Calculated properties

Compound & Case & Theory & Remark & Fracture-surface segregation energy of an interstitial solute relative to bulk CuAl$_2$, solute on the CuAl$_2$ side (negative if bound) [eV] \\
\hline
interstitial O at the metastable form of the coincidence interface of Al-terminated θ-CuAl2(001) with N-terminated WC-type TaN(0001) & one solute atom per 1.08 nm², matched at 3:15 surface cells, rotated by 15°, TaN strained by 0.1% and -3.7% & r2SCAN & not checked against measurements; an idealized interface, with no sites tried inside the TaN; the clean interface may be only metastable; a lower structure may exist; the fracture surfaces are metastable; the host has moments that may be an artifact; the conductor would break within itself first & -0.49 \\
interstitial O at the coincidence interface of Al-terminated θ-CuAl2(001) with Ti(0001) & one solute atom per 1.08 nm², matched at 3:15 surface cells, rotated by 15°, Ti strained by 0.1% and -3.6% & r2SCAN & not checked against measurements; an idealized interface, with no sites tried inside the Ti; the partner has distorted; the host has moments that may be an artifact; the interface was relaxed in a higher electronic state; the fracture surfaces are metastable; the conductor would break within itself first & -0.96 \\